the learned potential PET-MAD, at its own relaxed structure and not DFT's run on K3Si2N3 in P-1 finished: volume in a learned potential, at its own relaxed structure = 34.13 Å³ per atom, formation energy in a learned potential, at its own relaxed structures = -0.685 eV per atom, energy above rivals in a learned potential, at its own relaxed structures = 170 meV per atom
r2SCAN+rVV10 run on Pd3Hg5Te in Ima2 finished: formation energy = -0.2 eV/atom
DFT-r2SCAN run on TiCN2 in P2/c finished: formation energy = -0.6 eV/atom
diffusion Monte Carlo on cohesion (with LDA's fixed nodes) run on 1T-zirconium(IV) sulfide in P-3m1 finished: cohesive energy by diffusion Monte Carlo = 5.68 eV per atom; vs observed: cohesive energy 5.98 eV per atom (heats of formation)
r2SCAN+U run on MnFeF5 in P21/c finished: formation energy = -2.8 eV/atom
DFT-r2SCAN run on indium disilicate in C2/m, (20-1) facet finished: surface energy = 1.2 J/m2
derived from diffusion Monte Carlo on cohesion (with LDA's fixed nodes) and from the RPA on formation and cohesion (on r2SCAN's orbitals) run on BAsO4 in Cc finished: shortfall of the RPA's cohesive energy = 0.30 eV per atom
r2SCAN+rVV10 run on Sr2CdAs2 in Cmc21 finished: shear modulus = 28 GPa, Young's modulus = 69 GPa
r2SCAN+U run on Li3Fe2O5 in P-1 finished: volume = 9 Å³/atom
DFT-r2SCAN run on PdTi4N3 in P63/mmc finished: bulk modulus = 234 GPa
DFT-r2SCAN run on Ru2IrO5 in Pmn21 (remark: the magnetic order is undecided) finished: net magnetic moment = 0.1 μB/atom
r2SCAN+U run on CuCoF3 in P-1 finished: density = 5.07 g/cm³, energy above competing phases = 38 meV/atom, states at Fermi level = 0.06 per eV per atom